Simulation summary

With GGA-PBEsol, we obtain for NaScBi₂O₆ (R3) a bulk modulus of 103 GPa.